DFT results

With HSE06, we obtain for MnFe3Co3 (Fmm2) a density of states within about 0.2 eV of the Fermi energy of 0.282 states/eV per atom, a spin polarization near E_F of -16.02 % and a largest atomic spin magnetic moment of 3.791 μB.
Calculations on Hf₂InN (R3m) with r²SCAN yield a heat of formation of -1.17 eV per atom.
Calculations on Cu₂CdTiSe₂Te₂ (Fmm2) with r²SCAN yield a lattice parameter a of 8.419 angstrom, a unit-cell edge length b of 8.452 angstrom, a length of lattice vector c of 11.70 angstrom, a calculated density of 5.591 g cm⁻³ and a mean NN distance of 2.501 angstrom.
Calculations on Ga₂Al₂As₃Sb (R3m) with PBEsol yield a heat of formation of -0.27 eV per atom.
With r²SCAN, we obtain for RhPdP (P4/nmm) a calculated density of 9.242 g cm⁻³, a mean NN distance of 2.283 angstrom, a lattice parameter a of 3.817 angstrom, a length of lattice vector c of 5.927 angstrom and an average nearest-neighbor distance at the 5-coordinate P site of 2.326 angstrom.
Calculations on ZrNbCAs (P3̄m1) (+2.4% biaxial strain in the (10-10) plane) with mTASK yield a density of states within about 0.4 eV of the Fermi energy of 0.338 states/eV per atom.
With OFR2, we obtain for Al₃PtAu₂ (P4/mmm) (remark: doubtful: it includes the strain energy of another functional's geometry) a heat of formation of -0.47 eV per atom.
Calculations on Cr₃Se₄ (R3̄) (on the lattice of Mo3Se4) with r²SCAN yield a density of states within about 0.4 eV of the Fermi energy of 0.632 states/eV per atom.
With r²SCAN, we obtain for TiNbV2N4 (P4/mmm) (-1% biaxial strain in the (110) plane) an atomic volume of 9.3 Å^3/atom.
Calculations on Nb₂Os₃Sn₂ (R3m) (-2% uniaxial strain along [0001]) with PBEsol yield a power reflection coefficient at 589 nm of 56.02 %, a real refractive index (589 nm) of 5.662, an Im(ñ) at 589 nm of 2.667, a real refractive index (193 nm) of 1.492 and an Im(ñ) at 193 nm of 2.478.
Calculations on V₂PdSi₂ (P4/mbm) (-0.75% biaxial strain in the (001) plane) with MGGAC yield a density of states within about 0.2 eV of the Fermi energy of 0.841 states/eV per atom.
Calculations on MnCo₄In₃ (R3̄m) (+1.5% biaxial strain in the (0001) plane) with PBEsol+DMFT yield a maximum dynamically screened moment of a d shell in the paramagnetic state of 3.636 μB and a largest instantaneous d-electron local moment of 3.778 μB.
With HSE06, we obtain for LaYSbBi (R3m) (+2% uniaxial strain along [11-20], other dimensions held) a theoretical energy gap of 0.00 eV.
Calculations on Pb₂RuTaO₆ (P4/mmm) with AM05 yield a magnetic moment of 0.07 Bohr magnetons per atom.
Calculations on Hg3Zn4S5Se2 (R3m) with PBEsol yield a heat of formation of -0.48 eV per atom.
Calculations on Cu2PtNiAl4 (Imma) with MACE-MPA-0 (machine-learned potential) yield a heat of formation of -0.51 eV per atom.